Calculated properties

With DFT (r2SCAN), we obtain for Ge3Te4 [P1] a magnetic moment of 0.00 μB per atom.
With DFT (LDA), we obtain for Y4SnTe3 [Cmmm] a magnetic moment of 0.00 μB per atom.
With DFT (r2SCAN), we obtain for tetragonal CsAu₂Sn₂ [No. 139] a magnetic moment of 0.00 μB per atom.
Calculations on monoclinic Na₂In₃Ge [No. 8] with DFT (r2SCAN) yield a magnetic moment of 0.00 μB per atom.
With DFT (r2SCAN), we obtain for CuGaSnSe4 [I-4] a magnetic moment of 0.00 μB per atom.
Calculations on CuV2O6 [P-1] with hybrid DFT (HSE06) (remark: the magnetic order is undecided) yield a magnetic moment of 0.11 μB per atom.
With r2SCAN+rVV10, we obtain for monoclinic MgSnAsP [No. 9] a magnetic moment of 0.00 μB per atom.
With DFT (r2SCAN), we obtain for tetragonal Na₃Tl [No. 139] a magnetic moment of 0.00 μB per atom.
With r2SCANh, we obtain for monoclinic Sr₂Ti₆O₁₁N₂ [No. 8] a magnetic moment of 0.00 μB per atom.
Calculations on cubic strontium indate (SrIn₂O₄) [No. 227] with DFT (r2SCAN) yield a magnetic moment of 0.00 μB per atom.
With DFT (r2SCAN), we obtain for tetragonal CuIn₃P₂Se₂ [No. 115] a magnetic moment of 0.00 μB per atom.
Calculations on rhombohedral Pt₂Te₃ [No. 166] with DFT (LDA) yield a magnetic moment of 0.00 μB per atom.